Computed values

clean C54-TiSi<sub>2</sub>(001) surface, reaction hexyne → C6H9* + H* (by C-H scission; hexyne = 3-hexyne), in-plane cell area 1.57 nm² / rev-vdW-DF2//r2SCAN+rVV10 (remark: r2SCAN+rVV10 missed its lab check on barriers; the adsorbed molecule has a nearly broken bond; the slab has a lower form) / ΔE‡ (from the adsorbed state) 0.62 eV
amorphous SiO<sub>2</sub> with 4.1×10¹⁴ OH/cm², tetrakis(dimethylamido)molybdenum adsorbed on a full inhibitor layer of (dimethylamino)trimethylsilane (bound by SiMe3(NMe2) + H* → SiC3H9* + C2H7N; 2.8 per nm²), 1.45 nm² surface unit cell, gas-phase pressure of 10 Pa / transition-state theory on optB88-vdW//r2SCAN+rVV10 (remark: not checked against measurements; one patch of a glass that a learned potential made; the slab has a lower form; with estimated vibrations) / log10 of the equilibrium fractional coverage by the intact molecule at 250 °C, ignoring reactions -8.1
gas-phase reaction Hf(NMe2)3(OiPr) → Hf(NMe2)2(OiPr) + NMe2 / a collision-limit estimate on r2SCAN-D4//PBE0-D3(BJ) (remark: not checked against measurements) / maximum possible log10 k∞ at 200 °C, k∞ in s⁻¹ -19.9 / maximum possible log10 k∞ at 300 °C, k∞ in s⁻¹ -12.9 / maximum possible log10 k∞ at 400 °C, k∞ in s⁻¹ -8.0
H interstitial in an amorphous Ga-Zn mixed oxide (Ga:Zn = 2:1 by moles of metal), E<sub>F</sub> at CBM, ½H<sub>2</sub> as reference state, 168-atom structure no. 3 / HSE06 (relaxed in HSE06) (remark: a learned potential made the glass; not checked against measurements; includes a lasting rearrangement of the glass) / ΔE<sub>f</sub> of OH adjacent to two trapped electrons at its lowest-energy site (q = -1) -0.11 eV
the reaction Ir(EtCp)(chd)(g) + 13 NH3(g) → Ir(s) + 13 HCN(g) + 43/2 H2(g), chd: 1,3-cyclohexadiene / r2SCAN+rVV10//rev-vdW-DF2 (remark: this method missed its lab check, putting depositions too far uphill) / reaction energy (electronic) 30.72 eV / free energy of reaction, ΔG<sub>r</sub>, at 200 °C and a partial pressure of 1 bar for each gas 12.48 eV / free energy of reaction, ΔG<sub>r</sub>, at 300 °C and a partial pressure of 1 bar for each gas 9.72 eV / free energy of reaction, ΔG<sub>r</sub>, at 400 °C and a partial pressure of 1 bar for each gas 6.90 eV
2H-MoS<sub>2</sub> (P6<sub>3</sub>/mmc, hexagonal), carbon in an interstitial position, μ<sub>i</sub> = μ<sub>i</sub>(pure element) for every species / r2SCAN+rVV10 with HSE06 band edges (remark: a lower state may be missing; not checked against measurements) / defect formation energy at mid-gap 3.69 eV / thermodynamically stable charge state at E<sub>F</sub> = E<sub>VBM</sub> + E<sub>g</sub>/2 -1 e
zinc-blende SiGe (F-43m), He migration by the interstitial mechanism, an ordered alloy, path: the lowest for long-range travel, charge 0 / DFT-PBEsol (remark: a rival form or path lies close; not checked against measurements) / activation volume for migration (positive when the barrier increases with pressure) 2.5 Å^3 / dE_m/dε for in-plane biaxial strain, (001) plane (ε > 0 in tension) -15 meV/% / smallest signed change in migration barrier per unit tensile strain over all orientations, uniaxial stress along [110] -26 meV/% / upper limit over orientations of the slope of hopping barrier versus tensile strain, uniaxial loading along [110] 11 meV/%
amorphous In-Ga-Zn oxide (In:Ga:Zn = 1:3:2), O atom (bonded to 3 Ga and 1 Zn; 2.67 Å from the defect) at interstitial H (charge +1; as a hydroxyl; nearest metals Ga at 2.5 Å, In at 2.6 Å, Zn at 2.7 Å, Ga at 2.9 Å and Ga at 3.3 Å) / DFT-r2SCAN (remark: such values missed their lab check; a learned potential made the glass) / NQCC C_Q for ¹⁷O -2.36 MHz / quadrupolar asymmetry parameter η<sub>Q</sub> 0.63
gaseous NSi2H6⁻, singlet, anion of: disilylaminyl radical / ωB97X-D3(BJ) / shortest Si–H bond 1.510 angstrom / maximum bond length d<sub>max</sub>(Si–H) 1.518 angstrom / distance between bonded silicon and nitrogen atoms 1.645 angstrom
the reactant complex of the gas-phase oxygen transfer PtCl2(CO) + N2O → PtOCl2(CO) + N2, singlet / PBE0-D3(BJ)//ωB97X-D3(BJ) (remark: not checked against measurements; strong spin-orbit coupling is left out) / enthalpy minus the summed enthalpies of the isolated reactants, all at 298 K -56.1 kJ mol⁻¹
the gas-phase dissociative electron attachment e⁻ + RuCl2(CO) → RuCl2⁻ + CO / ωB97M-V//ωB97X-D3(BJ) (remark: not checked against measurements) / thermodynamic threshold energy at 0 K -1.61 eV
MgAl2O4 spinel (Fd-3m), In on Mg's site / DD-RSH-CAM (remark: this method missed its lab check on levels) / 300 K emission peak width (FWHM) for capture of a VBM hole by the 0 charge state 0.81 eV
free pair of neutral vanadium and bromine atoms, lowest electronic state located, positive if the negative end points away from Br / scalar-relativistic r2SCAN / electric dipole moment at an internuclear distance of 0.25 Å 0.92 D / electric dipole moment at an internuclear distance of 0.3 Å 1.11 D / electric dipole moment at an internuclear distance of 0.35 Å 1.93 D / electric dipole moment at an internuclear distance of 0.4 Å 0.38 D / electric dipole moment at an internuclear distance of 0.45 Å 0.73 D / electric dipole moment at an internuclear distance of 0.5 Å 1.22 D
one iridium atom on free-standing monolayer 1H-MoS<sub>2</sub> with a vacancy of one molybdenum and three of its sulfur neighbours (cut from the upper face), as adsorbed, incident from above, supercell with 77 atoms in the sheet / r2SCAN+rVV10 / E<sub>HOMO</sub> vs. vacuum level on the side with the atom -5.70 eV / ε<sub>LUMO</sub> relative to E<sub>vac</sub> on the atom's side -5.37 eV
aqueous cleavage of the Si-Si bond of Si(SiH3)(CH3)(OH)-SiH3 (a cluster model of silicon with carbon) by water, direct pathway with no adduct intermediate, in pure water, 3 extra water molecules treated explicitly / ωB97M-V/C-PCM//B3LYP-D4 (remark: this method missed its lab check; the change with temperature is unreliable) / log10 of the Eyring rate constant per bond (s⁻¹) in pure water at 80 °C -5.7 / log10 of the Eyring rate constant per bond (s⁻¹) in pure water at 160 °C -3.8
zinc-blende GaAs (F-43m, cubic), calcium substituting for gallium / DD-RSH-CAM (remark: a lower state may be missing; spin-orbit coupling matters here, and is left out; may be too deep; a less sure level; this method missed its lab check) / (+1/0) donor level above the valence band 0.12 eV / (+1/0) donor level below the conduction band 1.45 eV
a-InGaO (In:Ga = 1:5), O atom (bonded to 1 In and 2 Ga; 3.32 Å from the defect) at interstitial H (charge -1; as a hydroxyl; nearest metals Ga at 2.5 Å, In at 2.6 Å, Ga at 2.7 Å, Ga at 3.0 Å and Ga at 3.1 Å) / HSE06 on r2SCAN geometries (remark: such values missed their lab check; a learned potential made the glass; metals trap two of the electrons, and in HSE06 such forms are almost never as stable as charge +1) / NQCC C_Q for ¹⁷O 4.61 MHz
SrAl<sub>2</sub>Si<sub>2</sub> (P-3m1, trigonal), crystal structure from r2SCAN / PBEsol + Boltzmann transport with a constant relaxation time (remark: the same calculation in r2SCAN missed its lab check on Hall coefficients for a constant mean free path; the mean Hall coefficient's sign depends on the scattering that is assumed; so anisotropic that a polycrystal's value can lie far from the mean) / ordinary R<sub>H</sub> at 295 K (H ∥ a, low-field limit, negative if electron-like) -11.3 ×10⁻¹⁰ m³/C / R<sub>H</sub> (ordinary, B → 0, B ∥ c, T = 295 K, negative if electron-like) -4.96 ×10⁻¹⁰ m³/C / low-field ordinary Hall constant at 295 K, averaged over field directions (positive if hole-like) -9.17 ×10⁻¹⁰ m³/C
unsupported 5-cation-layer (111) slab cleaved from ferroelectric o-HfO<sub>2</sub> (Pca21), c-axis polarization, 2 H<sub>2</sub>O added to each side of the slab, in-plane cell area 45 Å² / one-shot HSE06 on r2SCAN+rVV10 orbitals and geometries (remark: not checked against measurements; sensitive to the arrangement of H; the k-mesh can miss a band edge) / IP of the P+ surface 6.32 eV / ionization energy of the negative polar surface 7.96 eV / χ (P⁺ surface) 1.43 eV / electron affinity of the negative polar surface 3.07 eV / computed energy band gap (counting any surface states) 4.89 eV
bond-cleaving attack of HF, accompanied by H<sub>3</sub>PO<sub>4</sub>, on the Si–N bond of the Si3N4 cluster model Si(NHSiH<sub>3</sub>)<sub>2</sub>(OH)-NHSiH<sub>3</sub> in water, microsolvated by 3 additional H2O, c(preassociated etchant) = 1 mol/L, associative path / ωB97M-V/C-PCM//B3LYP-D4 (remark: this method missed its lab check) / ΔG of the product complex vs. separated reactants (25 °C) -28.1 kJ mol⁻¹
the reaction Al(N(CH3)2)* → Al* + N(CH3)2* on Al/Co-terminated CoAl(110) / rev-vdW-DF2 (remark: this method missed its lab check) / activation energy from the adsorbed reactant 1.17 eV
Si-N bond breaking by aqueous NH<sub>4</sub>⁺/HF<sub>2</sub>⁻ etchant in the Si nitride model cluster Si(NH<sub>2</sub>)<sub>3</sub>-N(SiH<sub>3</sub>)<sub>2</sub>, explicit solvation by 3 extra waters, 1 molar etchant in preassociated form, associative channel, distinct from the lowest channel identified / ωB97M-V/C-PCM//B3LYP-D4 (remark: this method missed its lab check; ωB97M-V's Si-N barriers are far below those from measured etch rates) / activation free energy at 25 °C (largest rise from the reactants or any earlier minimum) 116.9 kJ mol⁻¹
Ge (Fd-3m, cubic), interstitial Na atom at an intrinsic stacking fault (ISF) on (111), q = +1 / r2SCAN (VASP) (remark: not checked against measurements) / segregation energy at the lowest-energy site in the fault (negative = bound) -0.549 eV
InAs (F-43m) at 6.25% B occupancy of the In site (1.1×10²¹ B atoms per cm³), neutral dopants in a periodic supercell, lattice constants fixed at the undoped r2SCAN+rVV10 values, without SOC / DFT-r2SCAN (remark: the same calculation in HSE06 missed its lab check; the doped cell's gap is inverted; the doped cell is a semimetal) / computed doped-minus-undoped band gap difference using the host-like band edges -0.190 eV